Computed values

Hf₃CN₂ (105) in Immm; DFT (r2SCAN); surface energy: 2.0 J/m²